{"compound": "hydroxylated (0001) surface of wurtzite ZnO with 5.6 bridging OH groups per nm²", "system": "Sn atom (in C5H14NOSn; bonded to O, C and N, and to 2 O of the surface) of the adsorbed product of the step O-Sn(iPr)(NMe2)2* + H2O → O-Sn(iPr)(NMe2)(OH)* + HNMe2 (earlier: Sn(iPr)(NMe2)3 binds at O-H and loses NMe2 as HNMe2), at a coverage of 0.92/nm²", "method": "r²SCAN ΔSCF on r²SCAN+rVV10 geometries", "remark": "its lab check passed, but had no case like this; the slab has an unscreened polarization field; the slab's own field lowers the top's lines by roughly 0.2 eV against the substrate's; its calibration, in a metal, may not carry over; the product may have lower forms", "Sn 3d5/2 core ionization energy (relative to the vacuum level of the surface with no adsorbate, calibrated using one experimental peak) [eV]": 489.25}
{"compound": "bare α-Al2O3(0001)", "system": "Sn atom (bonded to 3 Cl, and to 2 O of the surface) of intact adsorbed SnCl4, coverage 0.73 per nm²", "method": "PBEsol ΔSCF on r²SCAN+rVV10 geometries", "remark": "its lab check passed, but had no case like this; partly dissociated, with a bond stretched by over 18%; its calibration, in a metal, may not carry over; at best metastable, as a reacted form is lower; less sure, as electrons probably drifted into a level that the hole pulls down", "Sn 3d5/2 core ionization energy (relative to the vacuum level of the surface with no adsorbate, calibrated using one experimental peak) [eV]": 492.39}